First-principles data

- bare Cu(100) versus amorphous SiO2 with 4.1 OH per nm², initial uptake of tetrakis(ethylmethylamido)hafnium with no inhibitor, precursor at 10 Pa: transition-state theory on rev-vdW-DF2//r²SCAN+rVV10 (no better than guessing on published processes) (remark: this method missed its lab check on sticking probabilities; first steps on ideal surfaces, not a film's selectivity; one patch of a glass that a learned potential made; the limits are for a further step that takes 1 s or no time; the slab has a lower form; this approach missed its lab check on selectivity; uptake on SiO2 may be too high) lower limit of log10 of the uptake rate on Cu(100) over that on SiO2 (250 °C) -4.8, lower limit of log10 of the uptake rate on Cu(100) over that on SiO2 (350 °C) -5.7, upper limit of log10 of the uptake rate on Cu(100) over that on SiO2 (250 °C) -1.0, upper limit of log10 of the uptake rate on Cu(100) over that on SiO2 (350 °C) -2.4